Simulation summary

Within DFT-r2SCAN, rhombohedral Al₂PtCa (R3m, No. 160) is found to have a color coordinate L* of 80, a color coordinate a* of -9, a CIELAB b* (+ yellow, − blue) of 17 and a C*_ab of 19. YCoRu (Imma) was studied in DFT-r2SCAN, where its color coordinate L* equals 83, its color coordinate a* equals 1, its CIELAB b* (+ yellow, − blue) equals 4 and its C*_ab equals 4. orthorhombic Zr₅C₄O (Immm, No. 71) was studied in DFT-r2SCAN, where its color coordinate L* equals 59, its color coordinate a* equals 2, its CIELAB b* (+ yellow, − blue) equals -12 and its C*_ab equals 12. Within DFT-r2SCAN, orthorhombic Sc₄GeCBi (Cmcm, No. 63) is found to have a color coordinate L* of 72, a color coordinate a* of -1, a CIELAB b* (+ yellow, − blue) of 3 and a C*_ab of 3.